transition-state theory on rev-vdW-DF2//r2SCAN+rVV10 run on α-cristobalite SiO2(101) with 4.9 Q3 silanols (single Si-OH) per nm², reaction O-MoCl4* + N2H4 → O-MoCl3(NHNH2)* + HCl (co-reactant's ligand exchange; following O-H* + MoCl5 → O-MoCl4* + HCl; the grafted Mo is bonded to one O of the surface), 1.63 nm² surface cell (remark: r2SCAN+rVV10 missed its lab check on barriers; a lower path may exist) finished: log rate (base 10, s⁻¹ per free site) with the gas at 1 Torr as the initial state, at 400 °C = 2.3, log10 of the rate coefficient in s⁻¹ for crossing the barrier out of the adsorbed state at 100 °C = -3.9, log10 of the rate coefficient in s⁻¹ for crossing the barrier out of the adsorbed state at 200 °C = -0.5, log10 of the rate coefficient in s⁻¹ for crossing the barrier out of the adsorbed state at 300 °C = 1.7, log10 of the rate coefficient in s⁻¹ for crossing the barrier out of the adsorbed state at 400 °C = 3.3